DFT-r2SCAN run on a-InGaZnO4, Zn atom (neighbours O at 1.88, 1.92, 1.96 and 2.02 Å; H at 1.98 Å; nearest metal Zn at 3.04 Å; 1.98 Å from the defect) at interstitial H (charge 0; as H on metal; nearest metals Zn at 2.0 Å, Ga at 2.3 Å, Ga at 2.5 Å, Zn at 2.6 Å and Zn at 2.7 Å) (remark: a learned potential made the glass; the structure isn't a minimum in HSE06; the isotropic part lacks core polarization; this form is never the stable one in HSE06) finished: isotropic ⁶⁷Zn hyperfine coupling = -49.4 MHz, principal ⁶⁷Zn hyperfine value (smallest in size) = -39.2 MHz, principal ⁶⁷Zn hyperfine value (middle in size) = -48.9 MHz, principal ⁶⁷Zn hyperfine value (largest in size) = -60.3 MHz